| formula | space group | functional | total oscillator strength per unit volume of the lowest-energy bright exciton [per nm³] | energy of the lowest singlet exciton relative to the lowest triplet [meV] | lowest bright exciton oscillator strength for optimally polarised light [per nm³] | BSE binding energy of the lowest singlet exciton [eV] | E(first bright exciton) − E(S1) [meV] |
|---|---|---|---|---|---|---|---|
| Sn₂OF₂ | C2/m, #12 | the Bethe-Salpeter equation (on r2SCAN's bands) | 2.24 | 425.6 | 6.7 | 0.351 | 0.000 |